Calculated properties

LDA run on Rb4PbP2 (space group R-3m, rhombohedral) finished: N(E) within ~0.2 eV of EF = 1.273 states/eV per atom, Hill-averaged shear modulus GH = 5.86 GPa, VRH Young's modulus = 15.61 GPa, elastic stiffness constant C11 = 29.59 GPa, elastic stiffness constant C12 = 13.84 GPa, elastic stiffness constant C13 = 11.33 GPa
rVV10 run on HgP2 (space group P63/mmc, hexagonal), under an applied pressure of 4 GPa finished: N(E) within ~0.2 eV of EF = 0.133 states/eV per atom
PBEsol+SOC run on Y2Ni2Sn (space group Immm, orthorhombic) finished: N(E) within ~0.2 eV of EF = 0.732 states/eV per atom
optB88-vdW run on ordered W0.5Mo0.5Pt2 (space group P4/mmm, tetragonal) finished: N(E) within ~0.2 eV of EF = 0.738 states/eV per atom, Hill-averaged shear modulus GH = 110.2 GPa, VRH Young's modulus = 289.8 GPa, elastic stiffness constant C11 = 468.8 GPa, elastic stiffness constant C12 = 123.5 GPa, elastic stiffness constant C13 = 189.2 GPa
r²SCAN run on Hf2Ta2CN3 (space group P4mm, tetragonal), at the lattice parameters of Hf2Zr2CN3 finished: N(E) within ~0.2 eV of EF = 0.343 states/eV per atom
r²SCAN run on Y2TiNbSi2 (space group P-4m2, tetragonal) (remark: doubtful: two programs disagree under PBEsol) finished: N(E) within ~0.2 eV of EF = 0.631 states/eV per atom, polarization-averaged intraband plasma energy = 2.654 eV, intraband plasma frequency ωp (E ∥ ab) = 3.028 eV, ρ × λ (directional average) = 22.16 10⁻¹⁶ Ω m², bulk resistivity × MFP, basal plane = 17.03 10⁻¹⁶ Ω m², ρλ figure of merit for c-axis transport = 55.80 10⁻¹⁶ Ω m²
PBEsol run on ZrTi2AgN (space group P4/mmm, tetragonal), +2% axial strain along [110] at fixed cross-section finished: N(E) within ~0.2 eV of EF = 0.871 states/eV per atom, energy difference ΔE with respect to the unstrained lattice = 5.154 meV/atom, longitudinal stress in uniaxial tension (+) or compression (−) = 5.471 GPa
r2SCAN+SOC run on PdAuAgIn (space group I-4m2), -1.2% biaxial strain in the (100) plane finished: N(E) within ~0.2 eV of EF = 0.352 states/eV per atom, ⟨vF⟩ = 10.18 10⁵ m/s, energy difference ΔE with respect to the unstrained lattice = 1.556 meV/atom, average in-plane stress (tensile positive) = -1.347 GPa
LDA run on Nb3Zn (space group Pm-3m, cubic), at the lattice parameters of Zr3Zn finished: N(E) within ~0.2 eV of EF = 1.462 states/eV per atom, ⟨vF⟩ = 3.048 10⁵ m/s
r2SCAN-L run on ordered Zr0.5Ti0.5Te2 (space group P2/m, monoclinic), under biaxial strain of +1.2% in the (100) plane finished: N(E) within ~0.2 eV of EF = 0.341 states/eV per atom
HSEsol run on PrAuSi (space group P63mc, hexagonal) finished: N(E) within ~0.2 eV of EF = 0.276 states/eV per atom, spin polarisation near the Fermi level = 51.06 %, largest local magnetic moment (spin contribution) = 2.011 Bohr magnetons
mBEEF run on VTiSi (space group P4/nmm), on the lattice of ZrTiSi finished: N(E) within ~0.2 eV of EF = 1.109 states/eV per atom
HSE06+D3(BJ) run on SiS2F5 (space group C2/m), on the lattice of SiSe2F5 finished: N(E) within ~0.2 eV of EF = 0.133 states/eV per atom
vdW-DF3-opt2 run on YZn2Si2 (space group C2/m) finished: N(E) within ~0.2 eV of EF = 0.330 states/eV per atom
vdW-DF2 run on Li3ScAs2 (space group P-3m1, trigonal) finished: N(E) within ~0.2 eV of EF = 0.057 states/eV per atom
optB88-vdW run on B11 TiAg (space group P4/nmm), +2.4% shear strain between [100] and [001] finished: N(E) within ~0.2 eV of EF = 0.520 states/eV per atom, ⟨vF⟩ = 3.623 10⁵ m/s, energy difference ΔE with respect to the unstrained lattice = 1.634 meV/atom, shear stress τ = 1.291 GPa
LDA run on A15 Nb3Sn (space group Pm-3n, cubic) finished: N(E) within ~0.2 eV of EF = 1.452 states/eV per atom
r²SCAN run on Ti3Co2In3 (space group P-62m, hexagonal), at the lattice parameters of Zr3Co2In3 finished: N(E) within ~0.2 eV of EF = 0.634 states/eV per atom
WC run on LaZnGe (space group P4/nmm, tetragonal) finished: N(E) within ~0.2 eV of EF = 0.959 states/eV per atom
rev-vdW-DF2 run on Sn3SSe3Te2 (space group P3m1, trigonal) finished: N(E) within ~0.2 eV of EF = 0.270 states/eV per atom, Hill-averaged shear modulus GH = 12.38 GPa, VRH Young's modulus = 32.57 GPa, elastic stiffness constant C11 = 71.33 GPa, elastic stiffness constant C12 = 25.77 GPa, elastic stiffness constant C13 = 23.26 GPa
HSE06 run on TiW3 (space group Cmcm, orthorhombic) finished: N(E) within ~0.2 eV of EF = 0.771 states/eV per atom
PBEsol run on BePbGe2P4 (space group I-4, tetragonal) finished: N(E) within ~0.2 eV of EF = 0.478 states/eV per atom
LDA (VWN) run on ordered SnSSe0.5Te0.5 (space group P3m1, trigonal), +1% strain applied along the [1-100] axis finished: N(E) within ~0.2 eV of EF = 0.230 states/eV per atom
LDA run on NbVPd2 (space group P4/mmm, tetragonal), at the lattice parameters of TaNbPd2 finished: N(E) within ~0.2 eV of EF = 1.017 states/eV per atom, ⟨vF⟩ = 3.597 10⁵ m/s
PBEsol run on AlGeS2 (space group R-3m, rhombohedral), at the lattice parameters of AlSnS2 (remark: doubtful: the average over energy may be far from the value at the Fermi level itself, and can even change the other way) finished: N(E) within ~0.2 eV of EF = 0.368 states/eV per atom
mBEEF run on NbTiSi (space group I4/mmm, tetragonal) finished: N(E) within ~0.2 eV of EF = 0.594 states/eV per atom
AM05 run on Cu2HgSnSe2Te2 (space group Fmm2, orthorhombic) finished: N(E) within ~0.2 eV of EF = 0.106 states/eV per atom
PBEsol run on ordered YP0.25Sb0.75 (space group Cmmm, orthorhombic), at the lattice parameters of Sc4PSb3 finished: N(E) within ~0.2 eV of EF = 0.163 states/eV per atom
r²SCAN run on Ga3AlN2P2 (space group P3m1), +0.75% uniaxial strain along [11-20] finished: N(E) within ~0.2 eV of EF = 0.059 states/eV per atom, energy difference ΔE with respect to the unstrained lattice = 0.402 meV/atom, longitudinal stress in uniaxial tension (+) or compression (−) = 1.100 GPa
PBEsol run on NiSi (space group P4/nmm, tetragonal) finished: N(E) within ~0.2 eV of EF = 0.294 states/eV per atom, ⟨vF⟩ = 5.780 10⁵ m/s
LDA run on Y3AgZn2 (space group P-3m1, trigonal) finished: N(E) within ~0.2 eV of EF = 1.068 states/eV per atom
PBEsol run on PtPdAgIn (space group Pmmm, orthorhombic) finished: N(E) within ~0.2 eV of EF = 0.213 states/eV per atom, ⟨vF⟩ = 6.207 10⁵ m/s, Hill-averaged shear modulus GH = 62.24 GPa, VRH Young's modulus = 166.2 GPa, polarization-averaged intraband plasma energy = 4.382 eV, ρ × λ (directional average) = 21.74 10⁻¹⁶ Ω m²